Calculated properties

PBEsol + Boltzmann transport with a constant mean free path run on Pb3NiLu5 [#193], crystal structure from r2SCAN (remark: not checked against measurements) finished: transverse orbital magnetoresistance Δρ/ρ (averaged over three axes, with field times mean free path at 100 T nm) = 6.5 %, transverse orbital magnetoresistance Δρ/ρ (averaged over three axes, with field times mean free path at 1000 T nm) = 140 %, longitudinal orbital magnetoresistance Δρ/ρ (averaged over three axes, with field times mean free path at 100 T nm) = 3.9 %, longitudinal orbital magnetoresistance Δρ/ρ (averaged over three axes, with field times mean free path at 1000 T nm) = 51 %
r2SCAN ΔSCF on r2SCAN+rVV10 geometries run on (111) surface of TiN with a full oxygen overlayer where the next nitrogen layer would lie and hydrogen on every third oxygen atom, C atom (in C7H18NSi, which has no bond to the surface; bonded to 3 H and Si; C-Si 1.85 Å; one of 2 alike) of reacted trimethyl(pyrrolidino)silane (turned into C7H18NSi (with H from the slab, with no bond to the surface)), at a coverage of 1.08/nm² (remark: not checked against measurements; an idealized termination; other products may be lower; the hole is probably overscreened in this small cell; a charge-transfer final state, so the main line may lie higher) finished: core-level C 1s binding-energy shift (relative to C bonded to 3 H and Si in gaseous SiMe3(NC4H8), after adding the adsorbate-free surface's work function) = -0.19 eV, final-state (screening) part of the C 1s shift (relative to C bonded to 3 H and Si in gaseous SiMe3(NC4H8), after adding the adsorbate-free surface's work function) = -1.53 eV
RPBE run on nickel [#225], V_Ni migration, path: a nearest-neighbour hop finished: migration barrier = 1.06 eV
LDA run on TiO2:Y,F (α-PbO2 structure, 2 Y_Ti and 2 F_O per cell of 8 f.u.), stress-free, lowest-energy arrangement identified (remark: the same calculation in r2SCAN+rVV10 missed its lab check; the rutile cell is partly reconstructed; the α-PbO2-type cell is partly reconstructed; these methods wrongly put other TiO2 phases below rutile; the α-PbO2-type cell's phonons weren't tested) finished: energy relative to the rutile phase = -223.0 meV per formula unit
rev-vdW-DF2 run on adsorbed CN on the (0001) surface of cobalt, surface cell area 0.85 nm² (remark: at best metastable in rev-vdW-DF2) finished: work function (10.6 per nm²) = 7.97 eV, mean Bader charge per adsorbate (10.6 per nm²) = -0.54 e, work function (11.8 per nm²) = 8.27 eV, mean Bader charge per adsorbate (11.8 per nm²) = -0.48 e
r2SCAN+rVV10 run on Si(nPr)Cl3 adsorbed on bare Ru(0001), not dissociated, surface concentration 0.99E14 cm-2 (remark: at best metastable, as a reacted form is lower in r2SCAN+rVV10) finished: deformation energy of the surface = 0.07 eV, deformation energy of the adsorbate = 0.06 eV, interaction energy of the deformed adsorbate and surface = -1.22 eV, nonlocal dispersion term of the adsorption energy = -0.73 eV
binary-encounter-Bethe (BEB) theory on Hartree-Fock orbitals with an ωB97M-V threshold run on gaseous MoClBr, name: bromochloromolybdenum (remark: not checked against measurements; Hartree-Fock's electronic state may differ from DFT's) finished: peak total electron-impact ionization cross section = 11.9 Å², electron energy at the peak of the ionization cross section = 67 eV
r2SCAN+rVV10 run on coherent epitaxial Pb film on W(100), 1 monolayer (remark: the slab's magnetism may be an artefact) finished: work function = 4.63 eV, shortest distance from the first layer to substrate W = 3.13 Å, Bader charge per atom of the first layer = -0.02 e, magnitude of the top layer's Hirshfeld spin moment per atom = 0.00 μB
r2SCAN run on a-InGaZnO (In:Ga:Zn = 2:1:2), O atom (bonded to 1 In, 1 Ga and 2 Zn; to 1 In, 1 Ga and 1 Zn without the defect; 3.46 Å from the defect) at an O vacancy holding one H (charge +1; as H on metal; the missing O was bonded to 1 In and 2 Ga; nearest metals Ga at 2.1 Å, Ga at 2.4 Å, In at 2.7 Å, Zn at 3.2 Å and Zn at 3.2 Å) (remark: such values missed their lab check; a learned potential made the glass) finished: quadrupole coupling C_Q of ¹⁷O = 4.52 MHz, field-gradient asymmetry η = 0.69
HSE06 run on NbIr [Pmma] (remark: not checked against measurements; the lattice has imaginary phonons at 295 K in one or more functionals) finished: product ρλ of resistivity and mean free path (constant mean free path, along a) = 11.3 ×10⁻¹⁶ Ω m², product ρλ of resistivity and mean free path (constant mean free path, along b) = 6.68 ×10⁻¹⁶ Ω m², product ρλ of resistivity and mean free path (constant mean free path, along c) = 9.02 ×10⁻¹⁶ Ω m², product ρλ of resistivity and mean free path (constant mean free path, averaged over directions) = 8.59 ×10⁻¹⁶ Ω m²
scalar-relativistic LDA run on isolated system of one neutral rubidium atom and one neutral lanthanum atom, lowest state found, impact parameter b = 0, vs. E_cm (remark: not checked against measurements) finished: distance of closest approach (at 1 eV) = 2.414 Å, distance of closest approach (at 3 eV) = 2.204 Å, distance of closest approach (at 10 eV) = 1.906 Å, distance of closest approach (at 30 eV) = 1.595 Å, distance of closest approach (at 100 eV) = 1.257 Å, distance of closest approach (at 300 eV) = 0.961 Å
HSE06 on r2SCAN+rVV10 geometries run on zinc blende GaN with Sc on 58.3% of the cation sites, stress-free, one quasi-random Sc28Ga20N48 cell (remark: not checked against measurements) finished: highest filled level relative to the wurtzite phase's (aligned at the anions) = -0.69 eV, lowest empty level relative to the wurtzite phase's (aligned at the anions) = -0.32 eV